Sc2GaN3 in P-3m1, lattice fixed to that of Sc2InN3; PBEsol; calculated band gap Eg 0.79 eV
4H-SiC in P63mc, at 2.5 GPa; PBEsol; ΔV/V0 -1.097 %
RuCuAl4 in Cmmm, -1.5% biaxial strain in (100), no Poisson relaxation; SevenNet-l3i5 (machine-learned potential); strain energy per atom 5.698 meV atom⁻¹; direction-averaged in-plane stress σip (positive for tension) -4.443 GPa
Pt2Pd2GeNi in Pmmm, lattice fixed to that of Pt2Pd2GeSi; PBEsol; ⟨dNN⟩ 2.482 angstrom; mean Ni-site bond distance (CN = 8) 2.494 angstrom
boron nitride in F-43m; GW (G0W0 from PBE); calculated band gap Eg 6.06 eV [measured: band gap = 6.1 eV (cubic, single crystal, indirect, absorption onset, reflectance and transmittance)]
hcp metallic silver; LDA (remark: without LO-TO splitting); highest optical phonon frequency at Γ 189 cm^-1
PdNiSi2 in Pmn21, +2% equibiaxial strain in (010); LDA; average volume per atom 13.3 Å^3/atom
hexagonal Y2O2S in P-3m1, -1% biaxial strain in the (11-20) plane; LDA; reciprocal of the direction-averaged inverse hole effective mass 0.972 mₑ